DFT results

- Mg2TiPb (P4/mmm): r²SCAN θD from elastic constants 325.9 K
- PdSi2 (Pnnm): PET-MAD-S 1.6 (machine-learned potential) θD from elastic constants 387.8 K